Calculated properties

Sc2Al, (10-10)-oriented slab, ≈13 Å thick, Sc → Li substitution at the outermost Sc sites | PBEsol | density of electronic states g(E) within roughly 0.2 eV on either side of the Fermi level: 1.142 states/eV per atom
Mg3Cd2BeZn2S8 [Cmm2] | PET-OMat-S (machine-learned potential) | incompressibility: 61 GPa
indium monoantimonide, (110)-oriented slab, ≈9 Å thick, Sb → As substitution at the outermost Sb sites | HSE06@PBE | ionization energy: 5.00 eV
Pt3NiSi4 [Pm], germanium atom occupying a silicon lattice site (GeSi) (next to 2 Ni and 4 Pt), 1 out of 16 | PBEsol | density of electronic states g(E) within roughly 0.4 eV on either side of the Fermi level: 0.284 states/eV per atom
ordered Si0.5Ge2.5N4 [Pm], aluminum atom occupying a germanium lattice site (AlGe) (site 3 of 5), 1 out of 10 | PBE (remark: doubtful: it includes the strain energy of another functional's geometry) | ΔE_sub: -1.48 eV
rock-salt PbTe [Fm-3m] | PBEsol | theoretical band-gap energy: 0.61 eV; vs lab value: band gap = 0.31 eV (cubic, 298 K)
MoSi2-type Hf2Cu [I4/mmm] | r2SCAN (remark: doubtful: it includes the strain energy of another functional's geometry) | formation energy per atom: -0.15 eV per atom
ZrNbCN (11-20) [P3m1], d_slab = 4.7 Å | PBE | work function Φ: 3.01 eV